Simulation summary

We ran RPBE-D3//r2SCAN+rVV10 on CH2/α-cristobalite SiO2(101), surface groups: 2.4 OSiMe3 nm⁻² + 2.4 OH nm⁻² (coverage 0.61 per nm², intact) (remark: not checked against measurements; distant slab atoms move, so it may depend on the cell's size; one of several forms of this termination; at best metastable, as a reacted form is lower in r2SCAN+rVV10) and found that its Ead (negative values indicate attraction to the surface) is -0.21 eV.
When acetic acid adsorbed on bare amorphous Al2O3 (coverage 0.90 per nm², intact) is calculated with RPBE-D3//r2SCAN+rVV10 (remark: not checked against measurements; one small patch, and a learned potential made the glass; at best metastable, as a reacted form is lower in r2SCAN+rVV10), the Ead (negative values indicate attraction to the surface) is -1.53 eV.
We ran RPBE-D3//r2SCAN+rVV10 on PH3 on (2×2)-reconstructed GaAs(100) terminated in As–S bonded pairs (coverage 0.78 per nm², intact) (remark: not checked against measurements; a bond of the surface opens) and found that its Ead (negative values indicate attraction to the surface) is -0.28 eV.
When hexafluoroacetylacetone (enol) adsorbed on fluorinated bixbyite Y2O3(111), with 3.1 bridging F per nm² (coverage 0.52 per nm², intact) is calculated with HSE06-D3//r2SCAN+rVV10 (remark: not checked against measurements; at best metastable, as a reacted form is lower in r2SCAN+rVV10), the Ead (negative values indicate attraction to the surface) is -2.59 eV.
When Mo(CO)6 on Si(111) whose top Si atoms each carry one Cl (coverage 0.87 per nm², intact) is calculated with rev-vdW-DF2//r2SCAN+rVV10 (remark: not checked against measurements), the Ead (negative values indicate attraction to the surface) is -0.28 eV.
We ran ωB97M-V//r2SCAN+rVV10 on AlMe2(OiPr) adsorbed on bare Cu2O(111) (coverage 0.81 per nm², intact) (remark: not checked against measurements; counts from the monomer, though the vapour can be largely dimers; at best metastable, as a reacted form is lower in r2SCAN+rVV10) and found that its Ead (negative values indicate attraction to the surface) is -3.32 eV.
When Rh(acac)(cod) adsorbed on Rh(111) precovered with 4.5 C2H5 per nm² (1.57 nm² cell, acac: acetylacetonate, cod: 1,5-cyclooctadiene) is calculated with rev-vdW-DF2 (remark: this method missed its lab check on clean surfaces), the adsorption energy, with more negative values meaning stronger binding is -0.77 eV.
We ran rev-vdW-DF2 on SiH2Cl2 adsorbed on Si-terminated tetragonal WSi2(112) precovered with 9.6 CO per nm² (1.24 nm² cell) (remark: this method missed its lab check on clean surfaces; the surface itself rearranges; the layer rearranges into a lower form than its reference; the layer has a lower arrangement that the search missed; the search may have missed a lower arrangement of the layer; may include a further rebuilding of the surface; the layer is metastable) and found that its adsorption energy, with more negative values meaning stronger binding is -0.32 eV and its ΔE_ads relative to the clean surface (positive = weaker adsorption) is 0.07 eV.
We ran RPBE-D3//r2SCAN+rVV10 on GaMe3 adsorbed on bare monoclinic ZrO2(001) (coverage 0.93 per nm², intact) (remark: not checked against measurements; the surface is metastable, as it has a lower form) and found that its Ead (negative values indicate attraction to the surface) is -1.08 eV.
We ran HSE06-D3//r2SCAN+rVV10 on Hf(NMe2)4 adsorbed on GaN(0001), with three F for every four top Ga atoms (coverage 0.95 per nm², intact) (remark: not checked against measurements; partly dissociated, with a bond stretched by over 18%; the slab has an unscreened polarization field; a bond of the surface opens) and found that its Ead (negative values indicate attraction to the surface) is -5.21 eV.
When B2H6 bound to hydroxylated bixbyite-phase In2O3(111), areal density of bridging OH 3.4/nm² (coverage 0.56 per nm², intact) is calculated with rev-vdW-DF2//r2SCAN+rVV10 (remark: not checked against measurements; at best metastable, as a reacted form is lower in r2SCAN+rVV10), the Ead (negative values indicate attraction to the surface) is -0.38 eV.
We ran RPBE//rev-vdW-DF2 on SiHCl3 adsorbed on Co/Si-terminated CoSi(100) precovered with 1.9 (EtCp) per nm² (1.56 nm² cell) (remark: the same calculation in rev-vdW-DF2 missed its lab check on clean surfaces; it may split as it lands) and found that its adsorption energy, with more negative values meaning stronger binding is 0.39 eV.
We ran RPBE-D3//r2SCAN+rVV10 on SiMe3Cl adsorbed on zinc-blende ZnS(110), with one H2S for each top Zn, a third of them split into SH and H (coverage 0.82 per nm², intact) (remark: not checked against measurements) and found that its Ead (negative values indicate attraction to the surface) is -0.42 eV.
We ran r2SCAN+rVV10 on CF2/a-HfO2, clean amorphous surface (coverage 0.84 per nm², intact) (remark: not checked against measurements; one small patch, and a learned potential made the glass; at best metastable, as a reacted form is lower in r2SCAN+rVV10) and found that its Ead (negative values indicate attraction to the surface) is -2.27 eV.
We ran HSE06-D3//r2SCAN+rVV10 on octafluorocyclobutane adsorbed on fluorinated rutile SnO2(110), with 4.7 terminal F and 4.7 bridging F per nm² (coverage 0.78 per nm², intact) (remark: not checked against measurements; depends on the slab's thickness) and found that its Ead (negative values indicate attraction to the surface) is -0.32 eV.
When NiCp2 adsorbed on Ni/Si-terminated NiSi(111) precovered with 3.9 I per nm² (1.54 nm² cell) is calculated with RPBE//rev-vdW-DF2 (remark: the same calculation in rev-vdW-DF2 missed its lab check on clean surfaces), the adsorption energy, with more negative values meaning stronger binding is 0.32 eV and the ΔE_ads relative to the clean surface (positive = weaker adsorption) is 0.99 eV.